DFT results

When Bi_Te^× in In5Bi2Te in Fmm2 (32-atom cell, chemical potentials of the pure elements) is calculated with PET-OMat-S (machine-learned potential), the defect formation energy is 0.64 eV.
We ran RS-DDH on V_In^× (site 1 of 2) in RbScIn2Cl6 in R3 (30 atoms per supercell) and found that its theoretical widest gap near the Fermi level is 2.216 eV, its theoretical gap between filled and empty levels is 2.193 eV, its net spin moment of the cell is 1 μB and its largest spin moment on one atom is 0.396 μB.
When the (010) surface of Cd4S3Te in Cm (6.4 Å film) is calculated with r2SCAN+rVV10, the electron affinity is 3.81 eV.
We ran vdW-DF3-opt1 on Sc4Rh2Ga in R-3m (remark: doubtful: it includes the strain energy of another functional's geometry) and found that its energy of formation is -0.74 eV/atom.
We ran PBEsol on the (100) surface of VCo5 in Cmmm (8.7 Å film) (remark: doubtful) and found that its density of states within about 0.2 eV of the Fermi level is 1.320 states/eV per atom, its spin polarisation near the Fermi level is -54.90 % and its largest spin moment on one atom is 1.706 μB.
We ran HISS on Zn_Al (next to 4 Co and 4 Ti) in TiTaCo2Al4 in P4mm (12.5% Zn doping) and found that its density of states within about 0.4 eV of the Fermi level is 0.387 states/eV per atom.
We ran PET-OMat-S+D3(BJ) (machine-learned potential) on CsLi2BiBr6 in R-3 and found that its volume is 35.8 Å³/atom.
We ran HSEsol+SOC on the CaIrGaSn(110) surface in Cmc21 (11.8 Å thick film) (remark: doubtful) and found that its density of states within about 0.2 eV of the Fermi level is 0.342 states/eV per atom.
We ran r2SCAN+D4 on GaAl3Sb4 in Amm2 and found that its theoretical widest gap near the Fermi level is 0.814 eV and its theoretical gap between filled and empty levels is 0.814 eV.
When Sc8BiSbTe6 in Immm is calculated with r²SCAN, the density is 5.850 g/cm³, the mean distance to the nearest neighbour is 2.927 Å, the lattice constant a is 8.358 Å, the lattice constant b is 8.362 Å, the lattice constant c is 11.83 Å and the mean distance from Sb to its 6 nearest neighbours is 2.881 Å.
We ran LDA on V_Mo^× (site 3 of 3) in Mo3SnS6Se2 in P3m1 (36-atom cell, chemical potentials of the pure elements) (remark: doubtful: it includes the strain energy of another functional's geometry) and found that its defect formation energy is 5.67 eV.
When Hf_Nb in ScNbO4 in Pnc2 (1/4 substitution) is calculated with AM05, the net spin moment of the cell is 0.999 μB and the largest spin moment on one atom is 0.180 μB.